Computed values

crystal & symmetry & system & method & remark & result & measured \\
\hline
In7As4Sb3 & R3m & - & PBEsol & - & V/N 30.9 Å3/atom & - \\
IrCo2AlGa2 & I4mm & - & HSE03 & - & theoretical energy band gap 0.00 eV & - \\
Li2HfI6 & R-3 & - & HSE06+D3 & - & min. optical phonon freq. at Γ (imag. as negative) 46.61 1/cm & - \\
tetragonal Hf$_{2}$CuAs$_{4}$ & P$\bar{4}$m2 & - & PBEsol & - & elastic constant C$_{33}$ 138.0 GPa; elastic constant C$_{44}$ 68.51 GPa; Hill-averaged Poisson ratio 0.304; longitudinal wave speed c$_{L}$ in a polycrystal 4.503 km s⁻¹; v$_{t}$ (polycrystal) 2.389 km s⁻¹; Θ$_{D}$ (elastic) 304.8 K & - \\
tetragonal LaNbS$_{4}$ & I4$_{1}$/a & - & r2SCAN & - & harmonic average of the effective mass of holes over crystal directions 1.134 m_0 & - \\
cadmoselite (cadmium selenide) & - & (10$\bar{1}$0)-plane biaxial strain: +1% & HSEsol & - & theoretical lowest direct band-gap energy E$_{dir}$ 1.403 eV; total energy per atom referenced to zero strain 1.286 meV atom⁻¹; average in-plane stress (tensile positive) 0.753 GPa & unstrained CdSe (α, P63mc): band gap = 1.74 eV (298 K) \\
rhombohedral NaAlPb$_{2}$O$_{6}$ & R3 & - & HISS+SOC & - & V/N 11.8 Å3/atom & - \\
Fr2WOCl5 & I4mm & at 2 GPa & TASK & - & DOS within ~0.2 eV of E$_{F}$ 0.480 states/eV per atom & - \\
hexagonal LaAgO$_{2}$ & P6$_{3}$/mmc & - & MS2 & doubtful: it includes the strain energy of another functional's geometry & heat of formation -2.17 eV per atom & - \\
RbO2Cl & Cmcm & +3.6% shear strain between [001] and [100] & CHGNet 0.3.0 (machine-learned potential) & - & total energy per atom referenced to zero strain 0.667 meV atom⁻¹; τ 0.251 GPa & - \\
orthorhombic Gd$_{4}$P$_{3}$Sb & Cmmm & - & PBEsol & without LO-TO splitting & ω$_{max}$(Γ) 280 1/cm & - \\
monoclinic Cs$_{4}$AuHCl$_{2}$ & P2/m & +1.5% [010] uniaxial strain & DD-RSH-CAM & - & theoretical energy band gap 4.93 eV & - \\
orthorhombic PbSn$_{3}$Te$_{3}$Se & Amm2 & - & r2SCAN & - & V/N 32.1 Å3/atom & - \\
monoclinic Mg$_{3}$VO$_{4}$ & P2/c & - & mTASK & - & theoretical lowest direct band-gap energy E$_{dir}$ 3.422 eV & - \\
tetragonal InAl$_{2}$PAs$_{2}$ & I$\bar{4}$m2 & at 3 gigapascals & r2SCAN & - & min. optical phonon freq. at Γ (imag. as negative) 66.03 1/cm; average κ$_{L}$ at room temperature 22.01 W/(m K); in-plane (⊥ c) lattice thermal conductivity at room temperature 25.69 W/(m K); average κ$_{L}$ at room temperature (isotopically pure) 22.05 W/(m K) & - \\
CoNi2Ga3 & P4/mmm & at 4 GPa & r2SCAN & - & DOS within ~0.2 eV of E$_{F}$ 0.469 states/eV per atom & - \\